Computed values

SiCH3* → CH3* + Si* on Mo(110) | harmonic transition-state theory on optB88-vdW//rev-vdW-DF2 (remark: the same calculation in rev-vdW-DF2 missed its lab check on barriers) | lg(k<sub>fwd</sub>/s⁻¹) at 200 °C -0.4 | lg(k<sub>fwd</sub>/s⁻¹) at 300 °C 1.8 | lg(k<sub>fwd</sub>/s⁻¹) at 400 °C 3.3 | log10 k<sub>b</sub> (s⁻¹ per site, unit coverages) at 300 °C 2.7
elementary step CH<sub>3</sub>C(O)O* + * → CH<sub>2</sub>C(O)O* + H* on Ru(10-15) | harmonic transition-state theory on RPBE//rev-vdW-DF2 | lg(k<sub>fwd</sub>/s⁻¹) at 200 °C -1.7 | lg(k<sub>fwd</sub>/s⁻¹) at 300 °C 0.7 | lg(k<sub>fwd</sub>/s⁻¹) at 400 °C 2.3 | log10 k<sub>b</sub> (s⁻¹ per site, unit coverages) at 300 °C 6.3